First-principles data

HSE06@PBE gives the (11-20) surface of AgF2H (R-3m) (5.5 Å film) an ionization potential of 7.53 eV. r²SCAN predicts that a (001) slab of Pb2PdCl6 (#14) (t_film = 16.1 Å) has an ionization potential of 6.51 eV.